First-principles data

r2SCAN meta-GGA gives LiRa<sub>3</sub>IrO<sub>6</sub> [C2/c] a formation energy per atom of -2.14 eV per atom.
r2SCAN meta-GGA predicts that La<sub>2</sub>Ir<sub>12</sub>P<sub>7</sub> [P-6] has a density of states at the Fermi level with spin-orbit coupling of 0.49 per eV per atom and an E<sub>coh</sub> with spin-orbit coupling of 5.80 eV per atom.
r²SCAN+rVV10 gives Tl₃Ac₃US₈ [R3̄m] a formation energy per atom of -1.71 eV per atom.
r2SCAN meta-GGA gives MnV<sub>3</sub>S<sub>8</sub> [P6<sub>3</sub>mc] a mean Bader basin volume V<sub>Bader</sub> of Mn of 9.3 Å^3, a mean Bader basin volume V<sub>Bader</sub> of V of 8.8 Å^3 and a mean Bader basin volume V<sub>Bader</sub> of S of 22.8 Å^3.
r2SCAN meta-GGA predicts that HfVSi [Pnma] has an interband imaginary permittivity ε″ at 3 eV of 17 and an interband imaginary permittivity ε″ at 5 eV of 8.5.
r²SCAN+rVV10 predicts that Cs<sub>2</sub>Sc<sub>2</sub>HfS<sub>6</sub> [C2/m] has an electron effective mass for density of states calculations of 1.3 m_0, an effective density of states at the conduction band edge at 300 K of 3.6e+19 cm^-3, an energy difference between the first and second conduction bands of 0.42 eV, a hole effective mass of 0.71 m_0, a hole density-of-states effective mass of 2.1 m_0 and an effective DOS N<sub>v</sub> (T = 300 K) of 7.7e+19 cm^-3.
HSE06 hybrid DFT predicts that Rb<sub>2</sub>KAlAs<sub>2</sub> [Ibam] has a calculated minimum vertical gap between the valence and conduction bands of 1.33 eV and a calculated fundamental gap including spin–orbit effects of 1.33 eV.
r2SCAN meta-GGA gives GdOs<sub>2</sub>GeSi [I4mm] an interband ε<sub>2</sub> averaged over 800–2500 nm of 21.
r²SCAN+rVV10 predicts that Tl2US2F2 [C2/m] has a m<sub>h</sub>* (∥ b) of 0.54 m_0, a m<sub>h</sub>* (5° from c) of 0.74 m_0 and a m* of holes at 5° from the normal to (100) of 18 m_0.
r2SCAN meta-GGA predicts that Pd3Cu2Sn [Cmmm] has a mean Bader basin volume V<sub>Bader</sub> of Pd of 16.5 Å^3, a mean Bader basin volume V<sub>Bader</sub> of Cu of 11.7 Å^3 and a mean Bader basin volume V<sub>Bader</sub> of Sn of 15.2 Å^3.
r²SCAN + spin-orbit coupling predicts that Fr<sub>2</sub>PtS<sub>2</sub> [Immm] has a valence-band spin splitting of 0.00 meV, a valence-band spin-splitting constant of 0.00 eV Å, a spin-orbit-induced spin splitting in the conduction band of 0.00 meV and a CB spin-splitting coefficient α of 0.00 eV Å.
r²SCAN+rVV10 predicts that C4H6O3S2 [P21/c] has an electron effective mass for density of states calculations of 14 m_0, an effective density of states at the conduction band edge at 300 K of 1.3e+21 cm^-3, an energy difference between the first and second conduction bands of 0.00 eV, a hole effective mass of 6.1 m_0, a hole density-of-states effective mass of 5.3 m_0 and an effective DOS N<sub>v</sub> (T = 300 K) of 3.1e+20 cm^-3.
r2SCAN meta-GGA gives KBa<sub>4</sub>Ti<sub>5</sub>O<sub>14</sub>F [P4/mmm] a calculated band gap of 1.50 eV.
r2SCAN meta-GGA predicts that Dy6Co2Ga [Immm] has a N(E<sub>F</sub>) of 0.58 per eV per atom.
r2SCAN meta-GGA gives ScNi<sub>7</sub> [P-6m2] an abs. cross section per particle volume (small sphere in water, 400–700 nm) of 17 μm²/μm³ and an abs. cross section per particle volume (small sphere in water, 700–1350 nm) of 3.9 μm²/μm³.
HSE06 hybrid DFT predicts that KWTeO<sub>6</sub> [P-31c] has a calculated band gap of 0.00 eV.